At the HSE06 ΔSCF on r²SCAN+rVV10 geometries level, a surface Al atom (bonded to 5 O; 1.6 Å below the adsorbate-free surface's top heavy atom) beside reacted WF6 (split into F4W (on Al and O) and 2 × F (on Al)) on clean α-Al2O3(0001) slab (surface concentration Γ = 0.73 nm⁻²) (remark: its lab check passed, but had no case like this; its calibration, in a metal, may not carry over; other products may be lower) shows an Al 2p3/2 binding energy (referenced to the vacuum level of the adsorbate-free surface, calibrated to one measured line) of 79.47 eV.